Calculated properties

## β-Si3N4(0001) with 6.0 × 10¹⁴ cm⁻² OH and 6.0 × 10¹⁴ cm⁻² NH, reaction O-H* + Ru(EtCp)2 → O-Ru(EtCp)* + EtCpH (Ru(EtCp)2 = bis(ethylcyclopentadienyl)ruthenium) at a full inhibitor layer of bis(dimethylamino)dimethylsilane (bound by SiMe2(NMe2)2 + H* → SiC4H12N* + C2H7N; 2.0 per nm²), less one molecule per cell,, 1.50 nm² of surface per supercell
ωB97M-V//r2SCAN+rVV10 results
remark: not checked against measurements; from a constrained structure, not a true saddle; the slab has a lower form
saddle-point energy relative to the isolated reactants: 0.48 eV
ΔE‡ (from the adsorbed state): 1.74 eV
E_TS(inhibited) − E_TS(uninhibited), each at its best site: -0.61 eV

## bare Cu(111) surface, reaction MoO2Cl2 → MoO2Cl* + Cl* at a full inhibitor layer of acetylacetone (enol) (bound by Hacac → C5H7O2* + ½ H2; 2.7 per nm²), 1.48 nm² of surface per supercell
optB88-vdW//r2SCAN+rVV10 results
remark: not checked against measurements; from a constrained structure, not a true saddle; the inhibitors move aside, over an unknown barrier; the top may be a constrained point on the way into the layer
saddle-point energy relative to the isolated reactants: -0.62 eV
E_TS(inhibited) − E_TS(uninhibited), each at its best site: 0.17 eV